Calculated properties

Hf3 Mg2 Na1 in P-6m2, #187 by r2SCAN+rVV10 -> magnetic moment 0.00 μ_B/atom
Gd7 Hf1 O32 Si1 V7 in I222, #23 by HSE06 (remark: the magnetic order is undecided) -> magnetic moment 0.15 μ_B/atom
Ag3 Al4 Li1 Mg4 O16 Zn4 in C2/m, #12 by r2SCAN -> magnetic moment 0.00 μ_B/atom
Ba2 Nb2 O7 in Pnma, #62 by r2SCAN+rVV10 -> magnetic moment 0.00 μ_B/atom
GeSi15C16 in P3m1 by HSE06+D3 -> magnetic moment 0.00 μ_B/atom
As2 Mo5 P4 in R3m, #160 by r2SCAN -> magnetic moment 0.00 μ_B/atom
Cu1 Pt2 in C2/m, #12 by r2SCAN+rVV10 -> magnetic moment 0.00 μ_B/atom
Ca3 Pb1 S8 Sr4 in R-3m, #166 by r2SCAN+rVV10 -> magnetic moment 0.00 μ_B/atom
ErSc4SbAs4 in I4/m by r2SCAN (remark: 4f moments left out) -> magnetic moment 0.00 μ_B/atom
LiBi3O5 in I23 by PBEsol -> magnetic moment 0.00 μ_B/atom
H1 I2 K3 in Pnma, #62 by r2SCAN+rVV10 -> magnetic moment 0.00 μ_B/atom
Ba1 S2 Zn1 in P3₁21, #152 by r2SCAN -> magnetic moment 0.00 μ_B/atom
In2 Mg1 S3 Se1 in C2/m, #12 by r2SCAN+rVV10 -> magnetic moment 0.00 μ_B/atom
CaBeO2 in I-42d by r2SCAN -> magnetic moment 0.00 μ_B/atom
BeWO4N2 in P63mc by r2SCAN+rVV10 -> magnetic moment 0.00 μ_B/atom
Y2Sc4WN8 in C2/m by r2SCAN -> magnetic moment 0.00 μ_B/atom
F1 N4 Si1 Y3 in I4/mcm, #140 by r2SCAN -> magnetic moment 0.00 μ_B/atom
Li3IrH6 in Im-3m by r2SCAN -> magnetic moment 0.00 μ_B/atom
LaTiSbO6 in P312 by r2SCAN -> magnetic moment 0.00 μ_B/atom
Ge5 Hf3 O24 Sr8 in Pm-3m, #221 by r2SCAN -> magnetic moment 0.00 μ_B/atom
Sc₄Zr₅C₆N₂HF in R3m, #160 by r2SCAN -> magnetic moment 0.00 μ_B/atom
Cu1 Ga7 O28 Ti8 in P1, #1 by HSE06 -> magnetic moment 0.05 μ_B/atom
Co3 N1 Zn1 in Pm-3m, #221 by r2SCAN -> magnetic moment 0.71 μ_B/atom
Au1 Nb2 in P4/nmm, #129 by rev-vdW-DF2 -> magnetic moment 0.00 μ_B/atom